DFT results

Crystal	Space group	Method	Remark	Result
NaH5P2O6	Cc, No. 9	r2SCAN	-	modulus of rigidity (G) 14 GPa; elastic modulus 36 GPa
SrCaB5O9Cl·H2O	P1, No. 1	r2SCAN	-	modulus of rigidity (G) 51 GPa; elastic modulus 128 GPa
(100)-oriented LaPdPtGa2 surface	P4/nmm, No. 129	r2SCAN	-	E_surf 1.20 J m⁻²
Li2VF6	P42/mnm	r2SCAN+U	the magnetic order is undecided	maximum atomic magnetic moment μ_max 0.78 μ_B; magnetization 0.13 T; energy of the lowest non-ferromagnetic order relative to the ferromagnetic state 0.0 meV per magnetic atom